Simulation summary

According to r²SCAN+rVV10, YFeB (P4/nmm) (+1% biaxial strain in the (001) plane) (remark: doubtful: it relaxed to a cell whose proportions differ from the given one's by over 8%) has a density of states within about 0.2 eV of the Fermi energy of 0.599 states/eV per atom, a spin polarization near EF of -27.94 %, a largest atomic spin magnetic moment of 1.791 Bohr magnetons, an elastic strain energy of 1.739 meV/atom and an average in-plane stress (tensile positive) of 1.957 GPa.
According to DFT (PBEsol), Ag2CdSiSe2Te2 (Pm) has a volume of 27.6 Å^3/atom.
According to r2SCAN meta-GGA, Mg3TeSe2 (Immm) ((010) plane strained biaxially by +2%, remaining dimensions unchanged) has a harmonic average of the effective mass of holes over crystal directions of 0.534 mₑ, an elastic strain energy of 7.509 meV/atom and an average in-plane stress (tensile positive) of 2.569 GPa.
At the MACE-MPA-0 (machine-learned potential) level, MgHf2N (R3m) shows a G_VRH of 49.31 GPa, a Hill Young's modulus EH of 128.1 GPa, an energy difference ΔE with respect to the R-3m phase of 16.15 meV/atom, a ν (Hill average) of 0.299, a vL (polycrystal) of 4.234 km/s and a S-wave velocity of the polycrystalline material of 2.267 km/s.
At the r2SCAN meta-GGA level, CuCaAs (P-6m2) shows a Debye temperature ΘD from the average sound velocity of 361.8 K.
At the DFT-LDA level, Mg4HgS5 (I-4) (remark: doubtful: it includes the strain energy of another functional's geometry) shows a formation energy of -1.26 eV atom⁻¹.
According to MACE-MPA-0 (machine-learned potential), A15 Mo3Ge (pressurized to 3 GPa) has a volume of 15.2 Å^3/atom.
According to HSE06 hybrid DFT, Ga3AlPAs3 (Pmm2) has a theoretical direct band gap of 1.923 eV.
According to HSE06 hybrid DFT, MgHf2Ni4Al (P-3m1) (+1% biaxial strain in the (10-10) plane) has a theoretical energy gap of 0.00 eV.
According to r²SCAN+rVV10, ScIrFeB2 (I-4m2) has a total magnetic moment per atom of 0.46 μ_B/atom.
According to SevenNet-l3i5 (machine-learned potential), In6AsS4 (Cmcm) (remark: without LO-TO splitting) has a highest optical phonon frequency at Γ of 277 cm^-1.
According to PET-OMat-S (machine-learned potential), MoSi7C8 (P3m1) has a formation energy of -0.13 eV atom⁻¹.
At the DFT (PBEsol) level, Cd2NaCsSb2 (P-3m1) (remark: without LO-TO splitting) shows a highest optical phonon frequency at Γ of 178 cm^-1.
According to HSE06 hybrid DFT, GdLiS2 (R-3m) (remark: doubtful: it includes the strain energy of another functional's geometry) has a formation energy of -1.98 eV atom⁻¹.
At the AM05 level, Hg4CdSe3Te2 (Cm) shows a formation energy of -0.29 eV atom⁻¹.
At the HSE06 hybrid DFT level, RbKC2 (P-1) shows an energy difference ΔE with respect to the Pmmn ordered configuration of 19.27 meV/atom.
At the r2SCAN meta-GGA level, YNaRbCsCl6 (F-43m) (biaxially strained by -1.6% in the (001) plane) shows a volume of 29.7 Å^3/atom.
At the MS1 level, Ca3La6BC2Ga3 (C2/m) (remark: doubtful: it includes the strain energy of another functional's geometry) shows a formation energy of -0.12 eV atom⁻¹.
According to SevenNet-0 (machine-learned potential), InCd6Sb (I4/mmm) has a volume of 25.0 Å^3/atom.
At the SevenNet-l3i5 (machine-learned potential) level, SnTl2Br6 (Fm-3m) shows a volume of 34.9 Å^3/atom.
According to DFT (PBEsol), Al2CaTe4 (I422) has a CBM effective mass of 0.26 mₑ.
According to B3PW91, Mn2Cl2BrI (Cm) (↑↑↓) has a largest atomic spin magnetic moment of 4.555 Bohr magnetons and an energy relative to the ferromagnetically initialized state of -1.347 meV per Mn atom.
According to MN12-SX, Cs2InCl5 (P4/mmm) (+1% uniaxial strain along [100]) has a theoretical energy gap of 3.82 eV.
According to HSE06 hybrid DFT, MnFe5GeGa (Amm2) has a theoretical energy gap of 0.00 eV.